Simulation summary

## cubic boron arsenide, Ni_B, charge +1
DFT (r2SCAN) results
remark: rough, as its electronic state depends on the k-points
Ni off-site displacement Δr: 0.16 Å